Mn5Si3-type Zr5Si3 [P63/mcm], Fe substituting for Zr (8-fold site), 1 in 20
functional: PBEsol
electronic DOS in a window of about ±0.4 eV centered on the Fermi energy: 0.580 states/eV per atom
spin polarisation near the Fermi level: 1.94 %
total spin moment m_s of the cell: 2.238 μ_B
largest local spin magnetic moment μ_spin: 1.990 μ_B

PtNi3Zn4 [Pmmm]
functional: HISS
electronic DOS in a window of about ±0.4 eV centered on the Fermi energy: 0.213 states/eV per atom

AgInGa2 [P4/mmm, no. 123]
functional: PBEsol
electronic DOS in a window of about ±0.4 eV centered on the Fermi energy: 0.358 states/eV per atom

CrRu2Sn [R-3m, no. 166], vanadium substitutional on Cr, 1/8 substitution
functional: PBEsol
remark: doubtful: the average over energy may be far from the value at the Fermi level itself, and can even change the other way
electronic DOS in a window of about ±0.4 eV centered on the Fermi energy: 0.729 states/eV per atom

Pd2B [Pnnm, no. 58], Mo substitutional on Pd, 1/16 substitution
functional: GAM
electronic DOS in a window of about ±0.4 eV centered on the Fermi energy: 0.355 states/eV per atom

Ag7Al [P4/mmm, no. 123], Zn substitutional on Al, 1/4 substitution
functional: HISS
remark: doubtful
electronic DOS in a window of about ±0.4 eV centered on the Fermi energy: 0.250 states/eV per atom

HfCo5 [F-43m], neutral Hf vacancy, 24-atom cell
functional: HSE06
electronic DOS in a window of about ±0.4 eV centered on the Fermi energy: 0.312 states/eV per atom

TiAl2 [C2/m], Cd substituting for Ti, 1 in 18
functional: r2SCAN
electronic DOS in a window of about ±0.4 eV centered on the Fermi energy: 0.443 states/eV per atom

HfSnS3Te [P3m1, no. 156], Cl substitutional on S (site 1 of 3), 1/12 substitution
functional: rVV10
electronic DOS in a window of about ±0.4 eV centered on the Fermi energy: 0.515 states/eV per atom

SnGe2Si4 [P1, no. 1]
functional: GFN1-xTB (tight binding)
electronic DOS in a window of about ±0.4 eV centered on the Fermi energy: 0.113 states/eV per atom

Lu4B3C4 [P2/m, no. 10], N substitutional on C (site 2 of 2), 1/16 substitution
functional: r2SCAN
electronic DOS in a window of about ±0.4 eV centered on the Fermi energy: 0.188 states/eV per atom

Hf2TaMoSi2 [Pmc21, no. 26]
functional: r²SCAN+D3(BJ)-ATM+SOC
electronic DOS in a window of about ±0.4 eV centered on the Fermi energy: 0.268 states/eV per atom

TiMoC [R3m]
functional: TM
electronic DOS in a window of about ±0.4 eV centered on the Fermi energy: 0.729 states/eV per atom

La3P2S [P-3m1]
functional: PBEsol
remark: doubtful
electronic DOS in a window of about ±0.4 eV centered on the Fermi energy: 0.331 states/eV per atom

AgCu6In [P-6m2, no. 187], Fe substitutional on Cu (site 1 of 2), 1/18 substitution
functional: HSE06
electronic DOS in a window of about ±0.4 eV centered on the Fermi energy: 0.218 states/eV per atom
spin polarisation near the Fermi level: -9.87 %
total spin moment m_s of the cell: 3.36 μ_B
largest local spin magnetic moment μ_spin: 3.354 μ_B

L21 MgNi2Sb
functional: LDA
electronic DOS in a window of about ±0.4 eV centered on the Fermi energy: 0.476 states/eV per atom